DFT results

Calculations on Pb₂AsVO₆ in Pmm2 (in the Pb₂AsTaO₆ lattice) with PBEsol yield a near-Fermi-level density of states (DOS, window half-width ≈ 0.2 eV) of 0.207 states/eV per atom, a spin polarization near E_F of 68.05 % and a highest spin magnetic moment among all atomic sites of 0.207 Bohr magnetons.